formula	space group	system	theory	⁶⁹Ga quadrupolar coupling constant C_Q [MHz]	Voronoi atomic spin population ρ [electrons]
wurtzite gallium nitride	#186	Sn_Ga-V_Ga, charge -1, spin 1/2, about C1 symmetry, nucleus: Ga with 4 N at 1.95 Å, 3.48 Å from the atom with the most spin	r2SCAN on HSE06 geometries	2.13	-0.002